First-principles data

DFT (PBEsol) gives Si randomly substituted for Zr in SiZr (space group Cmcm, #63) (6.2 per 100 lattice sites, or 12% of the Zr sites) (remark: many defects may have changed form on relaxing; not fully relaxed) a typical distance from Zr to the nearest Zr of 3.33 Å, a typical distance from Zr to the nearest Si of 2.70 Å and a typical distance from Si to the nearest Si of 2.40 Å.